First-principles data

[PBEsol+D3(BJ)+U] (110) Heusler InAg2Dy surface, d_slab = 4.9 Å (remark: doubtful: the cells may be in different spin or electronic states, so their differences needn't come from the stated change): total magnetic moment per atom = 1.34 μ_B/atom
[HISS] AuTa, film, in (101) orientation,, around 12 Å thick, {111} surface in the parent cubic setting, substitutional V on the outermost Ta sites: total magnetic moment per atom = 0.69 μ_B/atom